Within ωB97M-V, the gas-phase reaction Te(OtBu)2 + H2O → Te(OH)(OtBu) + tBuOH (remark: not checked against measurements; the barrier from the reactants' complex may be much higher) is found to have an enthalpy of activation, ΔH‡, at T = 298 K for a single step, with separated reactants as the zero of enthalpy of 58.7 kJ mol⁻¹, a single-step Gibbs energy of the transition state relative to separated reactants at 298 K and 1 bar of 104 kJ mol⁻¹, a single-step Gibbs energy of the transition state relative to separated reactants at 500 K and 1 bar of 136 kJ mol⁻¹, a single-step Gibbs energy of the transition state relative to separated reactants at 700 K and 1 bar of 167 kJ mol⁻¹ and an entropy of activation at 298 K and 1 bar (elementary step, from separated reactants) of -153 J/(mol K).

Within r2SCAN meta-GGA, an O atom (bonded to 2 In, 1 Ga and 1 Zn at 1.90 to 2.19 Å) in non-crystalline In–Ga–Zn oxide with [In]:[Ga]:[Zn] = 2:2:1 (defect-free quenched configuration #5) (remark: such values missed their lab check; a learned potential made the glass) is found to have a ¹⁷O quadrupolar coupling constant C_Q of 1.78 MHz and a quadrupole asymmetry parameter η of 0.74.

the first transition state in the aqueous cleavage of the In-O bond of In(OH)2(H2O)-OIn(OH)2(H2O) (a cluster model of In2O3) by two HF (3 further explicit waters, etchant at 1 mol/L, its parts already together, a path on which the metal first binds the new group; at this point: In-F forms and H transfer) was studied in B3LYP-D4/C-PCM, where its r(In–O_leaving) equals 2.149 Å, its imag. freq. (abs. value) equals 183 1/cm, its forming In–F bond distance equals 2.843 Å and its attack angle relative to the bond to the leaving group equals 94 degrees.

Within r2SCAN with HSE06 band edges, interstitial Pt in 3C-SiC (F-43m) (remark: a lower state may be missing; spin-orbit coupling matters here, and is left out; less sure for a partly filled d or f shell) is found to have an ε(+2/+1) − Ev of 0.92 eV, an Ec − ε(+2/+1) of 1.30 eV, an ε(+1/0) − Ev of 1.35 eV and an Ec − ε(+1/0) of 0.88 eV.

Within ωB97M-V//PBE0-D3(BJ), the gas-phase reaction AlMe2(OEt) → AlHMe2 + MeCHO (remark: not checked against measurements) is found to have a ΔH_298K for the reaction of 201.8 kJ mol⁻¹, a reaction Gibbs free energy at 298 K and 1 bar of 155 kJ mol⁻¹, a reaction Gibbs free energy at 500 K and 1 bar of 121 kJ mol⁻¹ and a reaction Gibbs free energy at 700 K and 1 bar of 87 kJ mol⁻¹.

gas-phase fragmentation of the LuOF⁻ anion to F⁻ and neutral LuO was studied in ωB97M-V//ωB97X-D3(BJ) (remark: not checked against measurements), where its dissociation energy D_0 equals 3.93 eV.

An O atom (bonded to 2 In, 1 Ga and 1 Zn; 3.19 Å from the defect) at an O vacancy (charge +2; the missing O was bonded to 2 In and 2 Zn; nearest metals Zn at 2.2 Å, Zn at 2.4 Å, In at 2.5 Å, In at 2.7 Å and Ga at 2.9 Å) in non-crystalline In–Ga–Zn oxide with [In]:[Ga]:[Zn] = 2:1:1 was studied in HSE06 on r2SCAN geometries (remark: such values missed their lab check; a learned potential made the glass; includes a lasting rearrangement of the glass), where its ¹⁷O quadrupolar coupling constant C_Q equals 4.11 MHz.

the aqueous oxidation of the Ge-Si bond of Ge(SiH3)(OH)2-SiH3 (a cluster model of SiGe) by HO2⁻ (no further explicit waters, etchant at 1 mol/L, multistep oxidation) was studied in LC-ωPBE-D3(BJ)/SMD//B3LYP-D4 (remark: this method missed its lab check; with so few waters the separated reactants lie too high, so the etchant seems too reactive; ωB97M-V's barriers for Ge and SiGe are far above those from measured etch rates), where its maximum Gibbs energy rise from the reactants or any minimum to a later transition state at 25 °C equals 52.9 kJ mol⁻¹ and its log10 of the pseudo-first-order Eyring rate constant per bond in s⁻¹ at 25 °C and 1 mol/L etchant equals 3.5.

Within r2SCAN+rVV10, Sn cluster with 6 atoms on Ta(110) (energetically best arrangement flat on the substrate) is found to have a minimum Sn–Sn distance within the cluster of 2.96 Å, a shortest interatomic distance to Ta in the surface of 2.80 Å, a Σq_Bader over the cluster atoms of -1.63 e, a net spin magnetisation of the cluster by Hirshfeld partitioning of 0.0 Bohr magnetons and a metal–support adhesion energy of the whole cluster, with the free cluster held in its adsorbed shape (positive if bound) of 16.70 eV.

Within r2SCAN+rVV10, the reaction Si-H + NH3 → Si-NH2 + H2 of one molecule with one Si-H bond in hydrogenated a-SiCN containing 39 atom % H (Si36N22C28H54 supercell) (one typical site, r(Si–H) = 1.49 Å, CN of attacked Si = 1 H + 3 C, CN of leaving H = 1 Si) (remark: the glass is a bond-switching model) is found to have a zero-point energy correction to the pre-reaction complex energy (relative to the free gas and the empty glass) of 0.08 eV, a ZPE correction to the TS energy (relative to the gas-phase molecule and the empty glass) of -0.07 eV and a ZPE of products minus ZPE of reactants (free gas and empty glass as reactants, by-product removed to the gas phase) of -0.19 eV.

CHCHCHCHCCH(a) → CHCCHCHCCH(a) + H(a) on the Mo(111) facet was studied in RPBE//rev-vdW-DF2 (remark: not checked against measurements), where its reaction energy at infinite separation of the adsorbed species equals -0.81 eV.

An oxygen monovacancy (V_{O}) in β-gallium(III) oxide (C2/m) (charge +1, spin 1/2, on the O site with 3 Ga at a mean 1.91 Å, about Cs symmetry, nucleus: Ga with 3 O at 1.84 to 1.87 Å, with the most spin) was studied in HSE06 hybrid DFT (remark: this charge is never the stable one; the isotropic part lacks core polarization), where its smallest-magnitude principal value of the ⁶⁹Ga hyperfine tensor equals 2046 MHz, its intermediate-magnitude principal value of the ⁶⁹Ga hyperfine tensor equals 2046 MHz and its ⁶⁹Ga principal hyperfine coupling constant (largest in magnitude) equals 2268 MHz.

As on Si's site next to Ge on Si's site in diamond cubic Si (Fd-3m) (charge +1, atom: As with 3 Si at 2.41 to 2.42 Å and 1 Ge at 2.48 Å, part of the defect) was studied in HSE06 ΔSCF on r2SCAN geometries (remark: such values missed their lab check; one k-point can split like atoms by about 0.3 eV), where its ΔEB(As 3d) relative to As_Si (q = +1) equals -0.06 eV.

The etch step HBr(g) → Br (on 1 Al) + H (on 3 Al) (HBr breaking its H-Br bond) on bare Al(111) (1.10 nm² cell) was studied in rev-vdW-DF2//r2SCAN+rVV10 (remark: not checked against measurements), where its E_ads of the reactant prior to reaction (more negative = stronger binding) equals -0.23 eV and its E(product) − E(separated reactants) equals -1.22 eV.

Within scalar-relativistic PBE0, an isolated pair of neutral Li and Ni atoms (lowest electronic state found, relative to the separate atoms) (remark: not checked against measurements) is found to have an interaction potential at an internuclear distance of 0.07 Å of 10358.6 eV, an interaction potential at an internuclear distance of 0.1 Å of 6077.9 eV, an interaction potential at an internuclear distance of 0.125 Å of 4253.6 eV, an interaction potential at an internuclear distance of 0.15 Å of 3117.0 eV, an interaction potential at an internuclear distance of 0.2 Å of 1802.8 eV and an interaction potential at an internuclear distance of 0.25 Å of 1107.2 eV.

Within r2SCAN+rVV10//rev-vdW-DF2, CH3CNHC(a) → CH3CNC(a) + H(a) on the Ru(10-15) facet (remark: the same calculation in rev-vdW-DF2 missed its lab check) is found to have an intrinsic activation energy of the surface step, from the adsorbed reactant of 1.28 eV.